First-principles data

When interstitial Mo inside the layer in free-standing monolayer 2H-WSe2 is calculated with HSE06, the stable defect charge q (EF = midgap) is 0.00 e, the highest thermodynamically stable charge state is 1 e and the most negative stable charge state is -1 e.
We ran r2SCAN+rVV10 on the reaction Si-N + H2 → Si-H + H-N of one molecule with one Si-N bond in Si-rich hydrogenated amorphous silicon nitride (a-SiN:H, 13 at.% H, Si52N56H16 supercell) (at one 1.79 Å bond picked for a low product, with the attacked Si bonded to 3 N and 1 Si, and the leaving N to 3 Si at angles of 111° and 128° to the bond) (remark: barely checked against measurements; the glass is a bond-switching model; probably about 0.2 eV too low, to judge by coupled cluster on molecules) and found that its TS energy (relative to the isolated molecule and bare glass) is 1.85 eV and its barrier to reaction from the molecule's energetically most favourable state beside the bond is 1.69 eV.
When MoCl5 adsorbed on a full inhibitor layer of dichlorodimethylsilane (bound by SiMe2Cl2 + H* → SiC2H6Cl* + HCl; 3.6 per nm²) on a-Al2O3 slab with 7.2 surface OH per nm² (A = 1.11 nm² per cell) is calculated with r2SCAN+rVV10 (remark: one patch of a glass that a learned potential made; the slab has a lower form), the d_min(Cl_molecule–H_inhibitor) is 2.71 Å, the height of the precursor's Mo relative to the undisturbed layer's topmost non-H atom is 2.6 Å and the net charge of the adsorbed molecule by Bader charge analysis is -0.02 e.
When the nearest metal to an H on metal at an O vacancy holding one H (charge +1) in amorphous InGaZnO_x (In/Ga/Zn molar ratio 5/1/3) is calculated with HSE06 ΔSCF on r2SCAN geometries (remark: not checked against measurements; a learned potential made the glass), the 1σ spread of the Ga 2p core-level binding-energy shift over 4 sites where that atom is Ga is 0.28 eV.
We ran r2SCAN-D4/SMD//B3LYP-D4 with no outer waters on the aqueous conversion of [Mn(O2)(H2O)4]⁺ (distorted octahedral, quintet, ligand bound by 2 O) to [Mn(O2)(H2O)5]⁺ (pentagonal bipyramidal, quintet, ligand bound by 2 O) (balanced by liquid water; ligand, in any protonation state: peroxide) (remark: not checked against measurements; spin-contaminated) and found that its Gibbs energy change under standard-state conditions at 25 °C is 20.8 kJ/mol.
We ran r2SCAN+rVV10//rev-vdW-DF2 on the reaction 1/2 [Cu(iPr-amd)]2(g) + 25/6 [AlH(CH3)2]2(g) → CuAl2(s) + 1/3 Al(iPr-amd)(CH3)2(g) + 2/3 AlH2(iPr-amd)(g) + 16/3 Al(CH3)3(g) + 7/2 H2(g) (iPr-amd: N,N'-diisopropylacetamidinate) (remark: this method missed its lab check, putting depositions too far uphill) and found that its electronic energy change of the reaction, ΔE is 1.01 eV, its free energy change of the reaction at 200 °C, 1 bar of each gas is -2.97 eV, its free energy change of the reaction at 300 °C, 1 bar of each gas is -3.72 eV and its free energy change of the reaction at 400 °C, 1 bar of each gas is -4.48 eV.
We ran PBE0-D3(BJ)/SMD//B3LYP-D4 on the aqueous cleavage of the Ge-Si bond of GeH(SiH3)F-SiH3 (a cluster model of SiGe) by OH⁻ (3 further explicit waters, etchant at 1 mol/L, associative path) (remark: this method missed its lab check; the change with temperature is unreliable; rough, as its top isn't a saddle; a lower path may exist; ωB97M-V's barriers for Ge and SiGe are far above those from measured etch rates) and found that its log₁₀(k_TST/s⁻¹) per bond (80 °C, [etchant] = 1 M) is -11.8.
We ran r2SCAN+rVV10 on a vacuum-separated Hf0.5Zr0.5O2 (111) slab containing 8 cation planes and constructed from the non-centrosymmetric orthorhombic structure (space group Pca2_1) ([001] polar axis, Hf and Zr on alternating atomic planes, pristine surfaces) (remark: not checked against measurements) and found that its bulk energy of the parent phase with respect to monoclinic P21/c bulk is 38.7 meV per cation and its ΔE_vac (P+ surface minus P− surface) is -3.11 eV.
When water attack facilitated by H3PO4(aq) on the SiN_x model cluster Si(NH2)2(OH)-N(SiH3)2 with rupture of the Si–N bond (3 additional explicit water molecules, 1 M etchant, associative mechanism) is calculated with ωB97M-V/SMD//B3LYP-D4 (remark: this method missed its lab check), the electronic energy of the sixth intermediate relative to the separated reactants (adduct) is -118.7 kJ/mol, the electronic energy of the seventh transition state relative to the separated reactants (H transfer) is -86.7 kJ/mol, the electronic energy of the seventh intermediate relative to the separated reactants (adduct) is -89.2 kJ/mol, the electronic energy of the eighth transition state relative to the separated reactants (H transfer) is -83.2 kJ/mol, the electronic energy of the eighth intermediate relative to the separated reactants (adduct) is -131.5 kJ/mol and the electronic energy of the ninth transition state relative to the separated reactants (Si-N breaks) is -113.4 kJ/mol.
When gaseous NbBr⁻ (sextet, anion of: niobium monobromide) is calculated with B2GP-PLYP-D3(BJ)//ωB97X-D3(BJ) (remark: a ground state's spin is unsure), the electronic energy difference E(quartet) − E(sextet) is 0.08 eV.
When the gas-phase dissociative electron attachment e⁻ + GeHFCl → GeHF + Cl⁻ is calculated with B2GP-PLYP-D3(BJ)//ωB97X-D3(BJ) (remark: not checked against measurements), the 0 K thermochemical limit for the reaction is -0.95 eV.
When a 4-layer stack of InSe in AbbA CaaC AccA CaaC stacking (stacking notation starts at the bottom, capitals mark anions) is calculated with r2SCAN+rVV10 (remark: not checked against measurements), the interlayer binding energy per interface is 14.84 meV/Å², the electrostatic potential difference (vacuum above minus vacuum below) is 0.6 mV and the perpendicular 2D polarization P⊥ (positive from bottom to top) is 0.005 pC/m.